Simulation summary

SnS (R3) was studied in a fit to the RPA's screening (on r²SCAN's bands), where its inverse range of the screening equals 1.20 Å⁻¹.